Computed values

[r2SCAN meta-GGA] amorphous oxide of In and Ga in the atomic ratio 1:2, O atom (bonded to 2 In and 2 Ga; to 1 In and 2 Ga without the defect; 2.57 Å from the defect) at an O vacancy holding one H (charge -1; as H on metal; the missing O was bonded to 1 In and 3 Ga; nearest metals Ga at 1.7 Å, Ga at 1.9 Å, Ga at 2.2 Å, In at 2.5 Å and Ga at 3.4 Å) (remark: such values missed their lab check; a learned potential made the glass; it may ionize in a larger cell; metals trap two of the electrons, and in HSE06 such forms are almost never as stable as charge +1): ¹⁷O quadrupolar coupling constant C_Q = 2.20 MHz, EFG asymmetry parameter η = 0.66
[transition-state theory with Eckart tunneling on PBE0-D3(BJ)//ωB97X-D3(BJ)] the gas-phase protolysis GeH2Cl2 + H2 → GeH3Cl + HCl (remark: the same calculation in ωB97M-V missed its lab check on rates): log10 of the high-pressure-limit rate constant (cm³ molecule⁻¹ s⁻¹) at 100 °C = -38.3, log10 of the high-pressure-limit rate constant (cm³ molecule⁻¹ s⁻¹) at 200 °C = -32.7, log10 of the high-pressure-limit rate constant (cm³ molecule⁻¹ s⁻¹) at 300 °C = -29.0, log10 of the high-pressure-limit rate constant (cm³ molecule⁻¹ s⁻¹) at 400 °C = -26.4
[r2SCAN meta-GGA] amorphous In-Ga-Zn oxide (In:Ga:Zn = 2:3:1), In atom (bonded to 5 O; 3.28 Å from the defect) at an O vacancy (charge 0; the missing O was bonded to 1 In, 1 Ga and 1 Zn; nearest metals In at 1.8 Å, Ga at 2.0 Å, Zn at 2.2 Å, In at 3.3 Å and In at 3.5 Å) (remark: not checked against measurements; a learned potential made the glass; includes a lasting rearrangement of the glass; with the core hole its sign may differ): In 1s binding energy shift in the initial-state approximation, relative to the In mean in the pristine film = -0.06 eV, defect-induced initial-state shift in the In 1s binding energy of the same atom = -0.21 eV
[PBEsol (partly with r²SCAN force constants) + T-matrix] w-aluminum nitride, B interstitial (Bᵢ), charge state +3 (remark: not checked against measurements; the defect's scattering is probably a little low; a charged defect's resonance can depend on the cell's size; from a small supercell, whose images affect the defect strongly): minimum resonant phonon-scattering frequency, sharp or broad, from the phase shifts δ(ω) = 4.9 THz
[LAK on r²SCAN geometries] amorphous oxide of Ga and Zn in the atomic ratio 2:1, Ga atom (with a share of the trapped electrons; neighbours O at 1.85, 2.00 and 2.00 Å; nearest metal Ga at 2.47 Å; 1.76 Å from the defect) at an O vacancy with one H 3.5 Å away (charge -1; as H on metal; the missing O was bonded to 2 Ga and 1 Zn; the metals nearest to the vacant site are Ga at 1.3 Å, Ga at 1.8 Å, Zn at 2.1 Å, Ga at 3.2 Å and Ga at 3.5 Å) (remark: such values missed their lab check; a learned potential made the glass; metals trap two of the electrons; the sign means little, as η is near 1): C_Q(⁷¹Ga) = -27.0 MHz, EFG asymmetry parameter η = 0.92
[HSE06 + one-dimensional multiphonon theory] diamond cubic Si in Fd-3m, In on Si's site next to interstitial Cr, net spin 4 μB at charge +1 and 5 μB at charge 0 (remark: from an extrapolated curve; other routes probably dominate; such values missed their lab check badly, and real capture can be far faster): hole trapping cross-section at room temperature, direct multiphonon mechanism, trap charge 0 before capture = 5.7e-18 cm², hole trapping cross-section at 150 K, direct multiphonon mechanism, trap charge 0 before capture = 2.2e-19 cm², hole trapping cross-section at 450 K, direct multiphonon mechanism, trap charge 0 before capture = 3.4e-17 cm², nonradiative hole capture coefficient at room temperature, direct multiphonon emission, for a centre initially in charge state 0 = 8.9e-11 cm³/s, apparent activation energy Eσ for hole capture at charge 0, from the cross-section near 300 K = 0.12 eV
[PBEsol ΔSCF on r²SCAN geometries] 4H-silicon carbide, Ir interstitial (Irᵢ), 4H polytype, charge -1, atom: C with 3 Si at 1.76 to 1.88 Å and 1 Ir at 2.08 Å, 2.1 Å from the defect (remark: such values missed their lab check): carbon 1s core-electron binding energy minus its value at the same site in the defect-free lattice = -1.12 eV, C 1s BE shift referenced to the mean over C sites in the pristine host = -1.15 eV
[r2SCAN meta-GGA] K atom dissolved interstitially in amorphous TaB₂, largest interstitial voids as initial sites, relaxed, arithmetic mean over sites (remark: this method missed its lab check; a learned potential made the glass; single hops understate the barrier to diffusion): activation energy of the lowest-barrier elementary jump = 1.98 eV, solution energy at the easiest hop's saddle against bulk K = 7.44 eV
[r²SCAN ΔSCF on r²SCAN+rVV10 geometries] bare wurtzite ZnO(10-10), surface Zn atom (bonded to 3 O, and to Cl of the adsorbate; level with the adsorbate-free surface's top heavy atom; one of 2 alike) beside intact adsorbed HfCl4, coverage 0.75 per nm² (remark: its lab check passed, but had no case like this; its calibration, in a metal, may not carry over): Zn 2p3/2 core ionization energy (relative to the vacuum level of the surface with no adsorbate, calibrated using one experimental peak) = 1026.45 eV
[r²SCAN+rVV10] a-Ta₃N₅, reaction Ta-N + H2 → Ta-H + H-N of one molecule with one Ta-N bond, a single typical 2.18 Å bond between the attacked Ta (bound to 6 N) and the leaving N (bound to 3 Ta, angles to the bond 92° and 95°) (remark: a learned potential made the glass; the attacked bond doesn't fully break): ZPE of the transition state minus that of the free gas and the empty glass = 0.12 eV
[RPBE] single platinum adatom at a close-packed step of Nb(110) (remark: the slab's magnetism may be an artefact): adatom energy at the step bottom relative to the terrace = -0.390 eV
[r2SCAN meta-GGA] amorphous InGaZnO_x (In/Ga/Zn molar ratio 4/2/3), Zn atom (neighbours O at 1.89, 1.95, 2.03 and 2.06 Å; nearest metal Zn at 2.67 Å; 4.77 Å from the defect) at an O vacancy holding one H (charge 0; as H on metal; the missing O was bonded to 2 In and 1 Zn; nearest metals Zn at 1.8 Å, In at 1.8 Å, In at 3.3 Å, Ga at 3.5 Å and In at 3.5 Å) (remark: a learned potential made the glass; it may ionize in a larger cell; this form is never the stable one in HSE06): site-projected s spin magnetisation (PAW sphere) = 0.000 electrons, p-orbital spin population in the atom's PAW sphere = 0.001 electrons, spin-up minus spin-down d occupation in the atom's PAW sphere = 0.013 electrons
[r2SCAN meta-GGA] amorphous In-Ga-Zn oxide (In:Ga:Zn = 5:1:3), Zn atom (bonded to 4 O; 3.83 Å from the defect) at an O vacancy with one H 3.8 Å away (charge -1; as H on metal; the missing O was bonded to 1 Ga and 2 Zn; the metals nearest to the vacant site are In at 1.6 Å, In at 1.8 Å, Zn at 1.9 Å, Zn at 3.5 Å and In at 3.6 Å) (remark: such values missed their lab check; a learned potential made the glass; it may ionize in a larger cell; metals trap two of the electrons, and in HSE06 such forms are almost never as stable as charge +1; the sign means little, as η is near 1): ⁶⁷Zn quadrupole coupling constant (C_Q) = 17.7 MHz, EFG asymmetry parameter η = 0.98
[rev-vdW-DF2] CH₂CH₂OH on Mo(110) in the presence of preadsorbed EtCp (2.3 ligands/nm²), periodic surface cell of 1.75 square nanometres (remark: this method missed its lab check on clean surfaces; the clean surface was searched harder than the layer; the clean surface's cell may differ in width): change in adsorption energy relative to the clean surface (positive = weaker binding) = 0.82 eV
[r²SCAN+rVV10 with PBEsol's Born charges and ε∞] Ruddlesden-Popper phase Sr₄Ti₃O₁₀ with 2 La-for-Sr and 2 Na-for-Sr substitutions per 2 formula units, lowest arrangement found, stress-free, space group Pc, the ideal Ruddlesden-Popper cell's axes a ≤ b, single domain at 0 K and fixed strain (remark: this method missed its lab check; the Ruddlesden-Popper cell can't hold tilts that may lower it; the cell is polar, so this may be a frozen ferroelectric's response; its symmetry isn't settled; its force constants are noisier than usual): smallest eigenvalue of the static dielectric tensor = 19.2, principal static dielectric constant ε2 (ε1 ≤ ε2 ≤ ε3) = 91.7, largest eigenvalue of the static dielectric tensor = 105
[HSE06 hybrid DFT] PbZrO₃ (PZO) in Pbam, Cr-for-Zr substitution (Cr(Zr)) (remark: less sure for a partly filled d or f shell; a charge may not be stable; the host's gap is unsure; this method missed its lab check): transition level (−2/−4) above Ev = 3.69 eV, transition level (−2/−4) below Ec = 0.23 eV